Computed values

## FeH6Sr2 [Fm-3m], neutral Fe vacancy defect, 36-atom supercell
r2SCAN results
mean outward shift of the defect site's first shell of neighbours: 0.408 Å
largest shift of a host atom: 0.408 Å

## YAlIn2 [P4/mmm]
PET-MAD-S 1.6 (machine-learned potential) results
volume: 22.6 Å³ per atom